crystal	system	method	remark	result
reaction Mo((CH3)3CN)2(N(CH3)2)2* → Mo(CH3C(CH2)(CH3)N)((CH3)3CN)(N(CH3)2)2* + H* on Mo(110) precovered with 11.4 Si per nm²	surface cell area 1.75 nm²	harmonic transition-state theory on optB88-vdW//rev-vdW-DF2	the same calculation in rev-vdW-DF2 missed its lab check on clean surfaces' barriers; may be too fast, as any rise to the separated fragments isn't counted	log10 of the reaction probability per incident gas molecule at 300 °C -2.1
reaction Ru(cymene)(chd)* → Ru(cyclo[C(C(CH3)2)CHCHC(CH3)CHCH])(chd)* + H* on Ru(0001) precovered with 3.8 NH per nm²	1.59 nm² cell, chd: 1,3-cyclohexadiene, cymene: p-cymene	harmonic transition-state theory on r2SCAN+rVV10//rev-vdW-DF2	the same calculation in rev-vdW-DF2 missed its lab check on clean surfaces' barriers; the barrier may be too high, as the path starts above the reactants' lowest state; any barrier to entering the layer is left out; may be too fast, as any rise to the separated fragments isn't counted	log₁₀ of the reaction probability per gas-surface collision at 300 °C, without blocking by the layer 0.0